With r2SCAN+rVV10, we obtain for a wurtzite Al0.67Sc0.33N(0001) film sandwiched between two Al(111) electrodes under short-circuit boundary conditions (8 cation planes thick, ordered alloy with zigzag chains of the rarer cation, fcc Al strained to fit the film, abrupt single-domain model, with 1/3 F added for each outermost cation at its top interface, polarized away from the top interface, at the interface that the polarization points toward) (remark: not checked against measurements; an electrode reconstructed) a 2D density of Al_film–Al_electrode contact pairs of 3.6 per nm², a min. Al–Al contact length, film to electrode of 2.77 Å, an average Al(film)–Al(electrode) contact distance of 2.77 Å, a Sc(film)–Al(electrode) contacts per unit interface area of 10.9 per nm², a shortest distance from a film scandium atom to an electrode aluminum atom of 3.11 Å and an average contact length d_avg from scandium in the film to aluminum in the electrode of 3.14 Å. Calculations on a wurtzite AlN(0001) film sandwiched between two Al(111) electrodes under short-circuit boundary conditions (8 cation planes thick, fcc Al strained to fit the film, abrupt single-domain model, at the interface that the polarization points toward) with r2SCAN+rVV10 (remark: not checked against measurements; an electrode reconstructed) yield a 2D density of Al_film–Al_electrode contact pairs of 12.0 per nm², a min. Al–Al contact length, film to electrode of 2.68 Å and an average Al(film)–Al(electrode) contact distance of 2.77 Å.